First-principles data

[PBEsol+U+D4] monoclinic uranyl metaborate in C2/c, no. 15, 2D sheet, 1L: ionization potential = 8.23 eV
[r²SCAN+D3(BJ)-ATM] KNa2PO3S in Cm: computed max. energy gap near EF = 4.783 eV, computed HOMO-LUMO gap = 4.783 eV
[PBEsol] monoclinic SbP5 in P2_1/m, no. 11, (001) surface, d_slab = 5.4 Å: ionization potential = 4.75 eV
[r²SCAN] tetragonal Sr2MnO3Cl in P4/nmm, no. 129, (100) surface, d_slab = 7.7 Å: ionization potential = 3.72 eV
[HSE06] monoclinic MgZn2O3 in Cc, no. 9, (010) surface, d_slab = 9.6 Å: ionization potential = 6.59 eV
[r²SCAN] monoclinic ordered Mg0.125Zn0.875S0.625Te0.375 in Cm, no. 8, Hg at the Zn position (Hg_Zn) (site 4 of 7), 1/14 substitution: lattice parameter a = 27.34 angstrom, lattice constant b = 4.060 angstrom, lattice parameter c = 7.017 angstrom, average distance from the dopant site to its 4 nearest neighbors = 2.630 angstrom, change in cell volume per atom = 1.660 %
[HSE06] orthorhombic ZrTa5Mo6 in Immm, no. 71, (001) surface, d_slab = 13.6 Å: computed Eg = 0.00 eV
[WC] monoclinic CsNa2TaSeS3 in Cm, no. 8: computed Eg = 2.32 eV
[MVS] monoclinic Ac4CoCl5 in C2/m, no. 12, neutral interstitial Ac (Ac_i), calculated in a cell of 30 atoms (remark: doubtful: the cells may be in different spin or electronic states, so their differences needn't come from the stated change): average DOS within approximately ±0.4 eV of the Fermi level = 0.389 states/eV per atom
[HSE06] orthorhombic CaZn2Sb2 in Amm2, no. 38, (110) surface, d_slab = 12.2 Å (remark: doubtful: it includes the strain energy of another functional's geometry): surface energy γ = 0.70 J m⁻²
[r²SCAN] Cr2Al in P-3m1, (10-10) surface, 3.5 Å film: surface energy γ = 3.01 J m⁻²
[r²SCAN] monoclinic YAgS2 in P2/m, no. 10, Hg at the Ag position (Hg_Ag), 1/8 substitution: highest spin moment of any atom = 0.238 μB
[SevenNet-l3i5 (machine-learned potential)] monoclinic Au3Sn4 in C2/m, no. 12: atomic volume = 24.8 Å^3/atom
[r²SCAN+rVV10] hexagonal Ti6VSb2 in P-62m, no. 189, Pb at the Sb position (Pb_Sb), 1/6 substitution: substitution energy E_sub = 1.25 eV
[HISS] scheelite-type barium molybdate, (001) surface, d_slab = 6.3 Å: ionization potential = 8.57 eV
[PET-MAD-S 1.6 (machine-learned potential)] orthorhombic Zn4N2HF in F222, no. 22: mixing energy relative to Zn2NF and Zn2NH in the I41/amd structure = 7.121 meV/atom